Calculated properties

Tl2Sn2S3 (space group C2/c), Ge substituting for Sn, 1 in 8; MGGAC; calculated largest spacing between adjacent energy levels near the Fermi level 1.197 eV; calculated energy gap between occupied and unoccupied states 1.197 eV